Simulation summary

Ga4Al3As7 [Cm]
functional: MACE-MPA-0 (machine-learned potential)
shear modulus (VRH average): 34.16 GPa
polycrystalline Young's modulus (Hill): 88.63 GPa

ZrSiO4 [P-421m]
functional: MACE-MPA-0 (machine-learned potential)
shear modulus (VRH average): 121.7 GPa
polycrystalline Young's modulus (Hill): 304.3 GPa
C11: 279.9 GPa
C12: 149.2 GPa
C13: 126.0 GPa
C33: 505.8 GPa
expt.: ZrSiO4 (zircon, I41/amd): shear modulus 108.92 GPa (single crystal, 298 K, Hill average from single-crystal elastic constants, ultrasonic pulse), Young's modulus 195 GPa (298 K)